Calculated properties

[PBEsol] tetragonal ordered BeSe₀.₅Te₀.₅ (P4̄m2, #115): theoretical widest DOS gap near the Fermi level E_F = 1.711 eV, theoretical HOMO-LUMO energy gap ΔE_HL = 1.711 eV
[PBEsol] tetragonal AgPt₆Hf (P4/mmm, #123), neutral Pt-site vacancy (next to 4 Ag and 8 Pt), supercell size: 32 atoms, reference: pure elements: defect formation enthalpy ΔH_f = 1.7 eV
[vdW-DF3-opt1] orthorhombic BiCuS₂ (Fdd2, #43), (100) facet, 7.6 Å thick film (remark: doubtful: it includes the strain energy of another functional's geometry): surface energy σ = 0.3 J/m²
[r2SCAN] tetragonal Ni₂PtSc₃ (P4/mmm, #123): cell parameter a = 3.193 Å, cell parameter along the c axis = 9.605 Å, crystal density = 7.587 g/cm^3, mean distance to the closest neighbouring atom = 2.749 Å, min. internuclear distance = 2.730 Å
[HSE06] Mg4ScSe5 (I4/mmm): near-Fermi-level density of states (DOS, window half-width ≈ 0.2 eV) = 0.196 states/eV per atom
[PBEsol] cubic CsFrTeCl₆ (F4̄3m, #216): longitudinal wave velocity of the polycrystalline aggregate = 2.186 km/s, transverse acoustic velocity v_T in polycrystalline form = 1.230 km/s, Θ_D (elastic) = 128.3 K
[PBEsol] MgMn2Zn3Se6 (P-62m): near-Fermi-level density of states (DOS, window half-width ≈ 0.4 eV) = 0.109 states/eV per atom, spin polarization P close to the Fermi level = 34.72 %, max. atomic spin moment m_s = 4.112 μB
[HSE06] ullmannite-type BiIrTe, (001) facet, 6.5 Å thick film: theoretical lowest direct bandgap = 0.762 eV
[PBEsol] In4AlP3As2 (I-4m2) (remark: doubtful: it relaxed to a cell whose proportions differ from the given one's by over 8%): V/N = 25 Å3/atom
[HSE06] AgCu3Au4Sn4 (C2/m), (010) surface, 19.6 Å film: theoretical bandgap energy = 0.0 eV
[r2SCAN] orthorhombic MgCa₂AsSb (Cmc2₁, #36), Na atom occupying a Ca lattice site (9-fold site), 1 in every 12 substituted: theoretical widest DOS gap near the Fermi level E_F = 1.436 eV, theoretical HOMO-LUMO energy gap ΔE_HL = 0.000 eV
[HSE06] Pd4Ni4Ge5Si3 (Pm): near-Fermi-level density of states (DOS, window half-width ≈ 0.4 eV) = 0.233 states/eV per atom
[r2SCAN+D3(BJ)] hexagonal AuLaSi (P6̄m2, #187), (112̄0) facet, 10.8 Å thick film: near-Fermi-level density of states (DOS, window half-width ≈ 0.2 eV) = 0.592 states/eV per atom
[PET-OMAD-S (machine-learned potential)] monoclinic ZnSr₂NAs (P2₁/m, #11): incompressibility = 53 GPa
[MS-PBEl] orthorhombic Sc₄N₂Te₃ (Pnma, #62), Cl atom occupying a Te lattice site (4-fold site), 1 in every 12 substituted (remark: doubtful: the moment doesn't fit the electron count, so bands are partly filled on this k-mesh): net spin magnetization integrated over the cell = 0.621 μB, max. atomic spin moment m_s = 0.100 μB
[AM05] tetragonal GaZn₃Ca₂Ge₄ (P4̄m2, #115), neutral C interstitial, supercell size: 30 atoms, reference: pure elements (remark: doubtful: it includes the strain energy of another functional's geometry): defect formation enthalpy ΔH_f = 2.7 eV